Crystal  System  Theory  Remark  Mean cation Bader charge in cation plane 7 [e]  Mean cation Bader charge in cation plane 8 [e]
ferroelectric Pca2_1 Hf0.5Zr0.5O2(001) film sandwiched between Mo(110) electrodes under short-circuit conditions  8 cation planes thick, ordered alloy, bcc Mo strained to fit the film, abrupt single-domain model, polarization counted from cubic fluorite, with 1/2 F added for each outermost cation at its top interface, polarized toward the top interface, planes counted from the interface that the polarization points away from  r2SCAN+rVV10  not checked against measurements  2.67  2.41
ferroelectric Pca2_1 Hf0.5Zr0.5O2(001) film sandwiched between W(110) electrodes under short-circuit conditions  8 cation planes thick, ordered alloy, bcc W strained to fit the film, abrupt single-domain model, polarization counted from cubic fluorite, with 1/2 O added and 1/2 H added for each outermost cation at its top interface, polarized toward the top interface, planes counted from the interface that the polarization points away from  r2SCAN+rVV10  not checked against measurements  2.67  2.52